Simulation summary

HSE06 predicts that V_O–2F complex near the interface of a-HfO2 on a-InGaZnO4 (2.0 Å into the a-InGaZnO4 from interface 2) (remark: one site in one model; a nearby site is lower; a lower state of another sort isn't counted; a lower structure may be missing; not checked against measurements) has a binding energy relative to 2 separated F interstitials 5.0 Å deep in amorphous InGaZnO4 (positive for binding), with the Fermi level at the a-InGaZnO4 CBM of 1.50 eV.